Simulation summary

formula & symmetry & theory & energy spacing of the two uppermost valence bands [eV] \\
\hline
rhombohedral Cs3Rb3CaCl8 & R-3m, rhombohedral & r2SCAN+rVV10 & 0.00 \\
rhombohedral Cs3CeDy3Se8 & R-3m, rhombohedral & r2SCAN+rVV10 & 0.00 \\
LaSiAs3 & Pna21 & r2SCAN meta-GGA & 0.00 \\
orthorhombic YMgScS4 & Imma, orthorhombic & r2SCAN meta-GGA & 0.00 \\
Cu2TeS3 & Cc & r2SCAN meta-GGA & 0.02 \\
BaAgF5 & C2/c & r2SCAN meta-GGA & 0.93 \\
rhombohedral TbHICl & R3m, rhombohedral & r2SCAN+rVV10 & 0.00 \\
triclinic C20H18I4N4O2 & P-1, triclinic & r2SCAN+rVV10 & 0.08 \\
SrGeO3 & P-1 & r2SCAN meta-GGA & 0.00 \\
monoclinic Mg5SnO4(BO3)2 & C2/m, monoclinic & r2SCAN meta-GGA & 0.01 \\
Pa2O4S & R-3m & r2SCAN meta-GGA & 0.00 \\
orthorhombic TlP4N7 & Pmn2_1, orthorhombic & r2SCAN meta-GGA & 0.32 \\
tetragonal Li2HgZrF8 & I-4, tetragonal & r2SCAN meta-GGA & 0.12 \\
La3ONTe2 & Pnma & r2SCAN+rVV10 & 0.00 \\
tetragonal ZrTi2Pt4Sb4 & I-42m, tetragonal & r2SCAN meta-GGA & 0.00 \\
trigonal Lu2CAt2 & P-3m1, trigonal & r2SCAN+rVV10 & 0.00 \\
orthorhombic YWN3 & Pmc2_1, orthorhombic & r2SCAN meta-GGA & 0.79 \\
monoclinic Cs3TmAc2Se6 & C2/m, monoclinic & r2SCAN+rVV10 & 0.00 \\
FrPtAtO6 & P312 & r2SCAN meta-GGA & 0.05 \\
triclinic C13H18N4O2 & P-1, triclinic & r2SCAN+rVV10 & 0.00 \\
Cd2UWO8 & Cmmm & r2SCAN meta-GGA & 0.13 \\
orthorhombic C14H8O3 & P2_12_12, orthorhombic & r2SCAN+rVV10 & 0.00 \\
monoclinic TlAgV2O6 & C2/c, monoclinic & r2SCAN meta-GGA & 0.00 \\
tetragonal MgGa2SiN4 & I-42m, tetragonal & r2SCAN meta-GGA & 0.48 \\